First-principles data

* rhombohedral As1 Ba1 Li1 P6 (R3, rhombohedral): r²SCAN ρ 2.46 g cm⁻³, formation energy ΔE$_{cp}$ relative to the most competing phases 124 meV atom⁻¹, E$_{coh}$ 3.40 eV per atom
* trigonal Ca2 Fe3 Na1 O9 (P$\bar{3}$c1, trigonal): r²SCAN ρ 4.48 g cm⁻³, formation energy ΔE$_{cp}$ relative to the most competing phases 31 meV atom⁻¹, E$_{coh}$ 4.97 eV per atom, density of states at the Fermi energy 0.09 per eV per atom
* KRuO3 (R-3c): r²SCAN volume 14.6 Å^3/atom
* K3U4O13 (I4/mmm): r²SCAN max. atomic moment 0.44 μ_B, magnetic polarization J 0.00 T, Fermi-level spin polarization magnitude 0.0 %, magnetic energy difference ΔE = E$_{other}$ − E$_{FM}$ (lowest-energy other order) -1 meV per magnetic atom
* monoclinic Cr2 F5 (C2/c, monoclinic): r2SCAN+U+rVV10 magnetic moment per atom 0.00 μB/atom
* hexagonal Eu1 Sn1 Zn1 (P6$_{3}$/mmc, hexagonal): r²SCAN G-modulus 31.9 GPa, Young's modulus 77 GPa
* NaFeSe2 (Pna21): r2SCAN+rVV10 calculated E$_{g}$ 0.88 eV
* TlBiO2Br (P4/mmm): r2SCAN+rVV10 K$_{0}$ 60 GPa